Computed values

SG4 gives the (110) surface of Mg3Y4Ru2 [P2/m] (3.4 Å film) a workfunction of 3.03 eV.
HSE06 gives a slab cut parallel to the (100) plane of Sc4Ga2O (approximately 8 Å thick, indexed in the ordered unit cell, with Y on the outermost Sc sites) a workfunction of 3.14 eV.
HSE06 predicts that the (11-20) surface plane of hexagonal TiCoSn [P6_3/mmc] (8.8 Å slab) has a workfunction of 4.71 eV.
HSE06 gives the (101) surface plane of tetragonal ordered Sr0.5Ca1.5Zn [P4/mmm] (14.3 Å slab) a workfunction of 2.98 eV.